First-principles data

Compound	Symmetry	Functional	Result
Ta$_3$Mo$_5$	Immm	r²SCAN	distance between nearest molybdenum atoms 2.68 angstrom; nearest-neighbour Ta–Mo distance 2.77 angstrom
Pd$_4$Au$_2$Al	P1	r²SCAN	nearest-neighbour Pd–Al distance 2.47 angstrom; distance between nearest palladium atoms 2.71 angstrom; nearest-neighbour Pd–Au distance 2.74 angstrom; distance between nearest gold atoms 2.76 angstrom
NiPtP	P21/m	r²SCAN	nearest-neighbour Ni–P distance 2.22 angstrom; nearest-neighbour Pt–P distance 2.36 angstrom
AgMgInSe$_3$	Cm	r2SCAN+rVV10	nearest-neighbour Mg–Se distance 2.53 angstrom; nearest-neighbour In–Se distance 2.54 angstrom; nearest-neighbour Ag–Se distance 2.63 angstrom
LaY$_2$Cu$_4$Ga$_2$	C2/m	r²SCAN	nearest-neighbour Cu–Ga distance 2.51 angstrom; nearest-neighbour Y–Cu distance 2.90 angstrom; nearest-neighbour La–Cu distance 2.96 angstrom
TcSCl$_3$	P1	r2SCAN+rVV10	distance between nearest sulfur atoms 2.01 angstrom; nearest-neighbour Tc–S distance 2.21 angstrom; nearest-neighbour Tc–Cl distance 2.26 angstrom
SrCa$_2$Zn$_6$	P6/mmm	r²SCAN	distance between nearest zinc atoms 2.52 angstrom; nearest-neighbour Ca–Zn distance 3.23 angstrom; nearest-neighbour Sr–Zn distance 3.27 angstrom
B2 ZrIr	-	r²SCAN	nearest-neighbour Zr–Ir distance 2.85 angstrom
Pd$_4$Au$_3$	C2/m	r²SCAN	distance between nearest palladium atoms 2.65 angstrom; distance between nearest gold atoms 2.73 angstrom
Ra$_2$OI$_2$	Ibam	r2SCAN+rVV10	nearest-neighbour Ra–O distance 2.59 angstrom; nearest-neighbour Ra–I distance 3.68 angstrom
Fe$_2$P$_3$S	Pm	r²SCAN	distance between nearest phosphorus atoms 2.20 angstrom; nearest-neighbour Fe–P distance 2.22 angstrom; nearest-neighbour Fe–S distance 2.23 angstrom
Tl2InPaCl8	P2/m	r2SCAN+rVV10	nearest-neighbour Pa–Cl distance 2.53 angstrom; nearest-neighbour Tl–Cl distance 2.90 angstrom; nearest-neighbour In–Cl distance 3.09 angstrom